Within LAK on r2SCAN geometries, an O atom (bonded to 4 Zn; 3.35 Å from the defect) at an O vacancy with one H 2.3 Å away (charge -1; as H on metal; the missing O was bonded to 1 In and 4 Zn; the metals nearest to the vacant site are Zn at 1.5 Å, Zn at 1.7 Å, Zn at 2.0 Å, Zn at 2.4 Å and In at 2.4 Å) in a-InZnO (In:Zn = 1:5) (remark: such values missed their lab check; a learned potential made the glass; it may ionize in a larger cell; metals trap two of the electrons, and in HSE06 such forms are almost never as stable as charge +1) is found to have a ¹⁷O quadrupole coupling constant (C_Q) of -2.87 MHz.
Within LAK on r2SCAN geometries, an O atom (bonded to 3 In; 2.89 Å from the defect) at an O vacancy (charge +2; the missing O was bonded to 2 In and 1 Zn; nearest metals Zn at 1.9 Å, In at 2.2 Å, In at 2.3 Å, In at 3.2 Å and In at 3.5 Å) in amorphous InGaZnO_x (In/Ga/Zn molar ratio 10/1/1) (remark: such values missed their lab check; a learned potential made the glass) is found to have a ¹⁷O quadrupole coupling constant (C_Q) of 2.47 MHz.
Within HSE06 on r2SCAN geometries, an O atom (bonded to 1 Ga and 3 Zn at 1.86 to 2.10 Å) in amorphous Ga-Zn oxide (Ga:Zn = 1:5) (defect-free, quenched sample 6) (remark: such values missed their lab check; a learned potential made the glass; the sign means little, as η is near 1) is found to have a ¹⁷O quadrupole coupling constant (C_Q) of -2.94 MHz.
Within DFT-r2SCAN, an O atom (bonded to 1 In and 2 Ga; 3.85 Å from the defect) at an O vacancy with one H 2.0 Å away (charge -1; as H on metal; the missing O was bonded to 1 In and 2 Ga; the metals nearest to the vacant site are Ga at 1.5 Å, In at 1.6 Å, Ga at 2.3 Å, Ga at 3.3 Å and Zn at 3.6 Å) in amorphous InGaZnO_x (In/Ga/Zn molar ratio 1/4/1) (remark: such values missed their lab check; a learned potential made the glass; metals trap two of the electrons, and in HSE06 such forms are almost never as stable as charge +1) is found to have a ¹⁷O quadrupole coupling constant (C_Q) of 6.98 MHz and a η$_Q$ of 0.14.